Calculated properties

According to vdW-DF2, AlMe2(OiPr) adsorbed on bare θ-TaN(0001), ending in Ta (coverage 1.12 × 10¹⁴ cm⁻², molecular state) (remark: the surface is metastable, as it has a lower form; at best metastable, as a reacted form is lower in r2SCAN+rVV10) has a shortest O-Ta bond length between adsorbate and surface of 2.11 angstrom.